Ti2NiAg (Fm-3m) by HSE06 hybrid DFT -> DOS near EF (about ±0.2 eV) 1.143 states/eV per atom, average band velocity magnitude at EF 3.005 10⁵ m/s
In2Al2Te3S3 (Cm) by PET-MAD-S 1.6+D3(BJ) (machine-learned potential) -> B0 27 GPa
BaMg2O3 (P-3m1) by SevenNet-l3i5 (machine-learned potential) -> volume per atom 13.1 Å^3/atom
Li2MnSnSe4 (I-4), -3% biaxial strain in the (001) plane by PBEsol+DMFT -> calculated band gap 1.97 eV [experiment: unstrained Li2MnSnSe4 (orthorhombic): band gap = 2.03 eV]